Ti2MoCN2 [P-3m1], +1.6% uniaxial strain along [1-100] by PBEsol => electronic density of states near the Fermi level (within about 0.4 eV) 0.404 states/eV per atom, elastic strain energy 3.130 meV atom⁻¹, uniaxial normal stress (compression negative) 6.665 GPa